| crystal | space group | system | method | remark | result |
|---|---|---|---|---|---|
| Sr-doped antipolar orthorhombic Pbca Hf0.5Zr0.5O2 with 6.25% Sr on the cation sites and 3.12% charge-compensating O vacancies on the O sites | - | clamped to the polar phase's (001) plane at -2% biaxial strain, in its own lowest orientation, one quasi-random Hf15Zr15Sr2O62 cell | HSE06 on r2SCAN+rVV10 geometries | not checked against measurements | offset of the highest occupied level from that of the polar Pca2_1 film, aligned at the anions -0.13 eV; CBM relative to the polar Pca21 film's CBM, anion-aligned 0.15 eV |
| diamond(100)-(2×1), with one H on each dimer atom, after adsorbing 15.8 O per nm² | - | removal of one surface atom as CO2(g), 1.01 nm² cell | RPBE//r2SCAN+rVV10 | not checked against measurements; an upper bound | E_removal (easiest site found, any ligands from the surface) 1.12 eV |
| HF/hydroxylated m-ZrO2(001), θ(HF) = 5.6 nm⁻², bridging OH before adsorption 7.5 nm⁻² | - | removal of one surface atom as ZrF4(g), 1.07 nm² cell | rev-vdW-DF2//r2SCAN+rVV10 | not checked against measurements; a lower structure may exist; a rebuilt layer, which a real surface needn't reach; an upper bound | E_removal (easiest site found, any ligands from the surface) 5.85 eV |
| zirconium diboride | P6/mmm, hexagonal | Ag_i center | RPBE on r2SCAN geometries | not checked against measurements; may not be converged with the cell's size; it pushes an atom of B off its site | solution energy of Ag relative to bulk Ag 9.48 eV |
| N vacancy near the SiO2/polar-GaN interfaces | - | 5.9 Å into the GaN from interface 2, the N face, (000-1), of GaN against SiO2, at a site bonded to 4 Ga | hybrid DFT (HSE06) | one site in one model; a metastable level; not converged with the cell's size; this method missed its lab check | ET,vert(+3→+2) − EV(GaN) 1.50 eV; Franck-Condon relaxation energy in charge state +2 after the vertical transition from +3 0.95 eV; ET,vert(+2→+3) − EV(GaN) -0.30 eV; Franck-Condon relaxation energy in charge state +3 after the vertical transition from +2 0.85 eV; ΔQ = (Σ mi ΔR_i²)^½ between charge states +3 and +2 4.1 amu^½ Å |
| a-Ga-Zn-O (cation ratio Ga:Zn = 1:5) | - | O atom (neighbours Ga at 1.87 Å (which has 4 O), Zn at 1.91 Å (3 O), Zn at 2.07 Å (4 O), Zn at 2.10 Å (4 O); 2.84 Å from the defect) at an O vacancy (charge +2; the missing O was bonded to 4 Zn; nearest metals Zn at 1.9 Å, Zn at 2.4 Å, Zn at 2.7 Å, Zn at 2.8 Å and Ga at 3.1 Å), 1 eV broadening, energy scale calibrated to ZnO's measured peak | LAK with a full core hole on r2SCAN geometries | such values missed their lab check; a learned potential made the glass; includes a lasting rearrangement of the glass | rising-edge energy at 0.25 Mb in the O K-edge absorption spectrum 531.90 eV; center of gravity of the O K-edge absorption from 528 to 548 eV 538.60 eV; E_peak (O K-edge XAS, peak 1 of 2) 535.2 eV; hν at the 2nd of 2 O K-edge absorption maxima 537.2 eV |
| transition state of the gas-phase ligand exchange PtH(CH3)(cod) + BH3 → PtH2(cod) + BH2CH3 | - | singlet path; cod: 1,5-cyclooctadiene | ωB97X-D3(BJ) | - | imag. freq. (abs. value) 176 cm⁻¹; length of the additional Pt-B bond between the two reactants 2.51 Å; Mayer bond order for the additional inter-reactant Pt-B bond 0.23; Hirshfeld fragment charge (first reactant) 0.28 e |
| hydroxylated α-Al2O3(0001) surface bearing 15.3 bridging OH per nm² | - | reaction O-H* + Ta(OEt)5 → O-Ta(OEt)4* + EtOH (first ligand exchange), 1.37 nm² cell | RPBE//r2SCAN+rVV10 | not checked against measurements | reactant adsorption energy (negative if bound) 0.59 eV; ΔE_rxn (separated reactants → separated products) 0.91 eV; reaction energy at the best site found, after byproduct desorption and relative to the separated reactants 0.70 eV; net energy change for adsorption plus surface reaction, starting from separated reactants and excluding product desorption 0.63 eV; E_des of the gas-phase product 0.28 eV |
| gaseous TePh2 | - | name: diphenyltellurium | ωB97M-V without VV10//ωB97X-D3(BJ) | not checked against measurements | electronic contribution to the mean static polarizability 27.3 Å3 |
| rhodium aluminide | Pm-3m, cubic | Pt_Al center, rich limits set by the pure elements or spontaneous vacancies, ignoring other compounds | PBEsol on r2SCAN geometries | not checked against measurements | dissolution energy of Pt from bulk Pt (Rh-rich) 0.04 eV; dissolution energy of Pt from bulk Pt (Al-rich) 1.98 eV |
| Ru(dmbd)(CO)3(ads) → Ru(CO)3(ads) + dmbd(ads) on Ru(0001) bearing 7.5 NH per square nanometre | - | 1.59 nm² cell, dmbd: 2,3-dimethylbutadiene | harmonic transition-state theory on optB88-vdW//rev-vdW-DF2 | the same calculation in rev-vdW-DF2 missed its lab check on clean surfaces' barriers; the layer has a lower arrangement that the search missed; a lower path may have been missed; only an estimate, as no saddle converged; may be too fast, as any rise to the separated fragments isn't counted | log10(sr) at 300 °C, with sr the reactive sticking coefficient without blocking by the layer 0.0 |
| gaseous WClI4 | - | - | ωB97M-V//ωB97X-D3(BJ) | - | ground-state spin multiplicity 2 |
| InGaZnO4 (amorphous) | - | Ga atom (bonded to 4 O; 3.29 Å from the defect) at an O vacancy with one H 4.2 Å away (charge -1; as H on metal; the missing O was bonded to 2 In, 1 Ga and 1 Zn; the metals nearest to the vacant site are In at 1.6 Å, In at 2.0 Å, Zn at 2.2 Å, Ga at 3.3 Å and Ga at 3.4 Å) | LAK on r2SCAN geometries | such values missed their lab check; a learned potential made the glass; metals trap two of the electrons, and in HSE06 such forms are almost never as stable as charge +1 | ⁷¹Ga quadrupole coupling constant (C_Q) -11.7 MHz |
| WC | P-6m2 | WC-type structure, under a constant hydrostatic pressure of 8 GPa, in tension along [2-1-10], other stresses relaxed, stress and strain counted from the hydrostatic state | DFT (r2SCAN) | - | volume change at 15% tensile strain 7.5 %; volume change at 17.5% tensile strain 8.6 %; volume change at 20% tensile strain 9.6 %; volume change at 22.5% tensile strain 10.1 %; volume change at 25% tensile strain 10.3 %; volume change at 27.5% tensile strain 10.4 % |
| magnesium oxide | Fm-3m, cubic | B_Mg–Na_Mg center, charge -1, spin 1/2, about Cs symmetry | DD-PBE0 on HSE06 geometries | - | total spin population on the B atoms 0.66 electrons; total spin population on the Mg atoms 0.05 electrons; total spin population on the Na atoms 0.00 electrons; total spin population on the O atoms 0.28 electrons |
| reaction TiF4(NH3)(g) → TiF4(g) + NH3(g) | - | - | CCSD(T)//ωB97X-D3(BJ) | not checked against measurements | bond dissociation energy (BDE) at 0 K 0.81 eV |
| amorphous In-Zn oxide (In:Zn = 1:5) | - | Zn atom (bonded to 4 O; 3.84 Å from the defect) at interstitial H (charge +1; as a hydroxyl; nearest metals Zn at 2.4 Å, Zn at 2.4 Å, Zn at 2.5 Å, Zn at 2.8 Å and Zn at 2.8 Å) | LAK on r2SCAN geometries | such values missed their lab check; a learned potential made the glass | C_Q (e²qQ/h) of ⁶⁷Zn -12.1 MHz |
| cyclo[C(CH2CH3)(SiH3)CHCHCHCH]_ads → cyclo[C(CH2CH3)(SiH2)CHCHCHCH]_ads + H_ads at the Co/Si-terminated CoSi2(110) surface | - | - | r2SCAN+rVV10//rev-vdW-DF2 | the same calculation in rev-vdW-DF2 missed its lab check; the barrier may be too low, as DFT didn't follow the whole path; it probably has a faster way to split | reaction barrier measured from the adsorbed reactant 1.14 eV; transition-state energy referenced to the vapor-phase reactant -0.81 eV |
| gallium arsenide | F-43m, cubic | H interstitial at the As core of the perfect 60° dislocation, Burgers vector 1/2⟨110⟩, line along ⟨110⟩, glide plane (111), core structure: glide set, with a 5/7 ring and a single period, one defect per 16.0 Å of line | DFT (r2SCAN) | not checked against measurements | (+1/-1) transition level above the bulk valence band maximum for the defect in bulk material 0.70 eV |
| V_N–O pair near the Si3N4/GaN heterointerface on the polar faces | - | 1.5 Å into the amorphous Si3N4 from interface 1, the Ga face, (0001), of GaN against Si3N4 | hybrid DFT (HSE06) | one site in one model | total spin moment in charge state 0 1 μ_B; shortest bond length of the O atom, to Si, charge state 0 1.581 Å; IAO charge of the O atom, charge state 0 -0.87 e; largest local magnetic moment by Hirshfeld analysis, on Ga, charge state 0 0.46 μ_B |
| a-InGaZnO (In:Ga:Zn = 1:1:4) with one O atom replaced by N | - | - | hybrid DFT (HSE06) | a learned potential made the glass; not checked against measurements, and a related check on crystals missed | transition energy E(+1/-1), standard deviation over sites 0.22 eV; site-to-site standard deviation of the charge transition level ε(+1/-1) relative to the VBM 0.20 eV |
| β-Si3N4(0001) terminated with 6.0 NH2 and 6.0 NH groups per nm² | - | reaction N-Ti(NH2)2(NMe2)* + NH3 → N-Ti(NH2)3* + HNMe2 (co-reactant's ligand exchange; following N-H* + Ti(NMe2)4 → N-Ti(NMe2)3* + HNMe2 and then N-Ti(NMe2)3* + NH3 → N-Ti(NH2)(NMe2)2* + HNMe2 and then N-Ti(NH2)(NMe2)2* + NH3 → N-Ti(NH2)2(NMe2)* + HNMe2; the grafted Ti is bonded to one NH of the surface), 1.50 nm² cell | r2SCAN+rVV10 | - | slab HOMO energy vs. vacuum before reaction -4.43 eV; E_LUMO − E_vac of the slab before reaction -1.28 eV; μz(TS) − μz(initial surface) per cell with z pointing out of the surface -0.06 e Å |
| anatase titanium dioxide | - | N_O center, net spin 0 μB at charge +5 and 1 μB at charge +4 | hybrid DFT (HSE06) | it has rearranged away from the named sites; one charge is never the lowest (negative U); such values missed their lab check | structural relaxation energy of the q = +5 state from the atomic positions of the q = +4 state 1.54 eV; HR factor, q = +5, starting at the q = +4 geometry 37; ħΩ (charge +5, +5/+4 configuration coordinate) 38 meV; ħΩ (charge +4, +5/+4 configuration coordinate) 41 meV |
| shorted thin-film capacitor of wurtzite-structured ZnO(0001) with C-terminated TaC(111) as top and bottom electrodes | - | 8 cation planes thick, rock-salt TaC strained to fit the film, abrupt single-domain model | r2SCAN+rVV10 | the same calculation in HSE06 missed its lab check; carriers spilled into the film in r2SCAN+rVV10, so barriers and fields reflect a pinned band edge, not the interface | conduction-band offset from the electrode Fermi level (P away from the interface) -1.26 eV; electron barrier height for polarization directed toward the interface 0.62 eV; Schottky barrier for holes ΦBp (P away from the contact) 2.43 eV; Φp (P pointing toward the interface) 0.56 eV |